Computed values

| Formula | Space group | Case | Functional | Result |
|---|---|---|---|---|
| tetragonal Sr$_2$Zn$_3$SnGe$_4$ | P$\bar{4}$m2 | - | r2SCAN | cell parameter a 4.599 angstrom; length of lattice vector c 10.42 angstrom |
| WIr | - | (110) film, about 8 Å thick ({100} on the underlying cubic axes) | r2SCAN | work function φ 4.90 eV |
| SrZrPd2 | P4/mmm | - | PBEsol | formation energy from the elements -0.60 eV/atom |
| D019 Ti$_3$Sn (10$\bar{1}$1) | - | 6.9 Å slab | LDA | work function φ 3.19 eV |
| orthorhombic Ba$_2$CuGa$_3$Ge$_4$ | C222 | zinc at the gallium position (4-fold site), on 1 of 9 sublattice sites | PBEsol | average DOS within approximately ±0.4 eV of the Fermi level 0.293 states/eV per atom |
| trigonal CdAt$_2$ | P$\bar{3}$m1 | two-dimensional crystal, 3 monolayers | HSE06+D3 | valence band maximum below the vacuum level 6.34 eV |
| orthorhombic FrRbMnF$_5$ | Pmmm | chlorine at the fluorine position (5-fold site), on 1 of 20 sublattice sites | HSE06 | cell parameter a 4.244 angstrom; length of lattice vector b 6.157 angstrom; length of lattice vector c 6.758 angstrom; average distance from the dopant atom to the nearest neighboring atom 2.369 angstrom; relative change in volume per atom 2.367 % |
| tetragonal Cu$_2$GaAl$_3$ | P$\bar{4}$m2 | neutral aluminum vacancy (site 2 of 3), 48-atom supercell | r2SCAN | mean radial shift ⟨Δr⟩ of the defect's first neighbours (negative if inward) -0.001 angstrom; maximum host-atom displacement 0.031 angstrom |